Simulation summary

Cu-for-Nb substitution in amorphous NbN, mean over sites by r2SCAN meta-GGA (remark: not checked against measurements; a learned potential made the glass; some hops differ from the host atom's; only 1 site gave a value; sites were chosen for an easy hop of the host's atom) -> energy gained on bringing a Nb vacancy from far away to a neighbouring site -0.09 eV
Si(100)-(2×1), with one F on each dimer atom, C atom (bonded to H, 2 C and Zr; one of 5 alike) of intact adsorbed ZrCp(NMe2)3, coverage 0.85 per nm² by HSE06 ΔSCF on r2SCAN+rVV10 geometries (remark: its lab check passed, but had no case like this; at best metastable, as a reacted form is lower) -> E_B(C 1s) (adsorbate-free surface E_vac = 0, calibrated to one experimental line) 290.81 eV
monoclinic HfO2 in P21/c, C on O's site next to a vacancy of O, on the O site with 4 Hf neighbours at a mean 2.20 Å and the O site with 3 Hf neighbours at a mean 2.08 Å, net spin 0 μB at charge 0 and 1 μB at charge -1 by HISS + one-dimensional multiphonon theory with HSE06 coupling (remark: other routes probably dominate; such values missed their lab check badly, and real capture can be far faster) -> electron capture cross section by direct multiphonon emission at 300 K for the defect in charge state 0 2.4e-16 cm²
gaseous Ni(OH)(iPr-amd), name: (N,N'-diisopropylacetamidinato)(hydroxo)nickel by G0W0@ωB97X-D3(BJ)//ωB97X-D3(BJ) (remark: not checked against measurements) -> E_B of occupied level 13 (numbered from the HOMO, degenerate levels grouped) 11.4 eV, E_B of occupied level 14 (numbered from the HOMO, degenerate levels grouped) 11.8 eV, E_B of occupied level 15 (numbered from the HOMO, degenerate levels grouped) 12.0 eV, E_B of occupied level 16 (numbered from the HOMO, degenerate levels grouped) 12.1 eV, E_B of occupied level 17 (numbered from the HOMO, degenerate levels grouped) 12.3 eV, E_B of occupied level 18 (numbered from the HOMO, degenerate levels grouped) 12.3 eV
In-Ga-Zn oxide (amorphous, 1:3:6 metal atomic ratio), 7 In atoms, defect-free, quenched sample 6 by HSE06 on r2SCAN geometries (remark: such values missed their lab check, which had only other elements; a learned potential made the glass) -> all-site mean magnitude of C_Q (e²qQ/h) for ¹¹⁵In 189 MHz, mean absolute ¹¹⁵In C_Q of the 4 InO5 sites 205 MHz, mean absolute ¹¹⁵In C_Q of the 3 InO6 sites 167 MHz
the aqueous cleavage of the Si-Ge bond of SiF3-Ge(GeH3)3 (a cluster model of SiGe) by water, 3 further explicit waters, in pure water, associative path by ωB97M-V/SMD//B3LYP-D4 (remark: this method missed its lab check) -> Gibbs energy change ΔG for forming the prereaction complex from the separated reactants at 25 °C 23.4 kJ/mol, Gibbs free energy of the first transition state (Si-O bond formation and H transfer) relative to the separated reactants at 25 °C 54.2 kJ/mol, Gibbs free energy of the first intermediate (adduct) relative to the separated reactants at 25 °C 18.4 kJ/mol, ΔG(isolated reactants → transition state 2) for cleavage of the Si–Ge bond at 25 °C 75.2 kJ/mol, Gibbs free energy change at 25 °C from the separated reactants to the second intermediate, with the bond broken and a new group bonded to the central atom 57.9 kJ/mol, Gibbs free energy of the product complex relative to the separated reactants at 25 °C -60.8 kJ/mol
dissociation of adsorbed SiHCl3 into adsorbed SiHCl2 and Cl on the Co-covered, Si-terminated CoSi2(111) surface (5.4 Co nm⁻²), 1.12 nm² cell by harmonic transition-state theory on RPBE//rev-vdW-DF2 (remark: it may split as it lands; the program warned about an electronic state; DFT didn't follow the whole path; the reactant is unbound in this method, so this means little) -> log10 k_f(200 °C) in s⁻¹ 10.0, log10 k_f(300 °C) in s⁻¹ 10.5, log10 k_f(400 °C) in s⁻¹ 10.8
gaseous Rh(CH3C(O)O)Cl2 by PBE0-D3(BJ)//ωB97X-D3(BJ) -> singlet–triplet energy difference (singlet minus triplet) 26.8 kJ/mol
the gas-phase protolysis Ti(CH3)Cl3 + HN(CH3)2 → Ti(N(CH3)2)(CH3)Cl2 + HCl by r2SCAN-D4//ωB97X-D3(BJ) (remark: the same calculation in ωB97M-V missed its lab check on transition metals' reaction enthalpies) -> ΔH_r(T = 298 K) 49.6 kJ/mol
Q³ α-cristobalite SiO2(101) surface (4.9 SiOH nm⁻²), those unreacted O-H bonds that were held in place (6 per cell) around the step O-Hf(C5H5)(NMe2)(OH)* + H2O → O-Hf(C5H5)(OH)2* + HNMe2 (earlier: HfCp(NMe2)3 binds at O-H and loses NMe2 as HNMe2, then H2O replaces the grafted group's NMe2 with OH, releasing HNMe2), 1.6 nm² cell by finite-field PBEsol (remark: not checked against measurements; each bond is taken as a local mode) -> pre-reaction IR intensity summed over their stretching modes, with the field perpendicular to the surface 279 km/mol
Ga2O3 in the amorphous phase, O atom (bonded to 3 Ga; to 4 Ga without the defect; 2.88 Å from the defect) at interstitial H (charge -1; as H on metal; nearest metals Ga at 1.5 Å, Ga at 2.5 Å, Ga at 2.8 Å, Ga at 3.2 Å and Ga at 3.4 Å) by HSE06 on r2SCAN geometries (remark: such values missed their lab check; a learned potential made the glass; usually not the lowest form at this charge) -> nuclear quadrupole coupling constant C_Q of ¹⁷O 5.11 MHz
TiSi2 in Cmcm, Co migration by the vacancy mechanism, on Si's site, paired with a vacancy of Si, axes a < c < b by RPBE on r2SCAN geometries (remark: not checked against measurements) -> solute–vacancy binding enthalpy at 0 K (positive when the pair is bound) -0.17 eV
vapor-phase exchange reaction [Rh(acac)(cod)] + SiCl4 → [Rh(cod)Cl] + SiCl3OC(CH3)(CHC(CH3)(O)), acac: acetylacetonate, cod: 1,5-cyclooctadiene by transition-state theory with Eckart tunneling on PBE0-D3(BJ)//ωB97X-D3(BJ) (remark: not checked against measurements) -> log10(k_∞/cm³ molecule⁻¹ s⁻¹) at 100 °C -22.5, log10(k_∞/cm³ molecule⁻¹ s⁻¹) at 200 °C -21.1, log10(k_∞/cm³ molecule⁻¹ s⁻¹) at 300 °C -20.2, log10(k_∞/cm³ molecule⁻¹ s⁻¹) at 400 °C -19.5
SiH2(NEt2)2 adsorbed on bare Ti(0001), coverage 0.64 per nm², reacted: split into SiC8H20N2 (on Ti) and 2 × H (on Ti), 1 Si-H and 1 C-H bonds opened by vdW-DF2 (remark: the same calculation in r2SCAN+rVV10 missed its lab check) -> reactive adsorption energy relative to the gas-phase molecule (negative = exothermic) -3.21 eV
the reaction N2H4* → 2 NH2* on Ru(0001) precovered with 1.9 chd per nm², 1.59 nm² cell, chd: 1,3-cyclohexadiene by rev-vdW-DF2 (remark: not checked against measurements) -> reaction energy with each species adsorbed separately -1.93 eV
gas-phase dissociation NbF5(py)⁺ → NbF5⁺ + pyridine, py: pyridine by ωB97M-V//ωB97X-D3(BJ) (remark: not checked against measurements) -> ΔE_diss(0 K) 4.35 eV